Simulation summary

NbMoV$_8$Si$_6$ (I$\bar{4}$2m) was studied in revTPSS (remark: doubtful: it includes the strain energy of another functional's geometry), where its alloy formation enthalpy from the I4/mcm parent compounds NbV$_4$Si$_3$ and MoV$_4$Si$_3$ equals -4.014 meV/atom.